First-principles data

tetragonal Pd2Au2Al [I4/mmm, No. 139]
functional: AM05
electronic density of states near the Fermi level (within about 0.2 eV): 0.296 states/eV per atom